Mg2Rh2B (Cmmm) by r2SCAN -> formation energy -0.55 eV per atom
columbite iridium oxide by phonons alone in PBEsol, at 300 K, with spin-orbit coupling -> phonon-limited resistivity at 300 K, with spin-orbit coupling 65.18 μΩ cm, mean free path of electrons at 300 K, with spin-orbit coupling 4.5 nm